First-principles data

When YLa3O6 (Cm) (under biaxial strain of +2% in the (001) plane, other dimensions fixed) is calculated with PBEsol, the avg. NN distance r_NN is 2.345 Å, the shortest center-to-vertex distance in the Y coordination polyhedron is 2.223 Å and the largest Y–ligand distance in the first coordination shell is 2.827 Å.
When a sheet of BiSbSeTe2 is calculated with PBEsol (remark: doubtful), the conduction band minimum below the vacuum level is 4.78 eV.
When GeSi2 (P-3m1) is calculated with PBEsol, the calculated energy band gap is 0.29 eV.
When Li2VCrO4 (C2/m) (+3% uniaxial strain along [001]) is calculated with PET-OMat-S (machine-learned potential), the volume is 9.5 A^3/atom.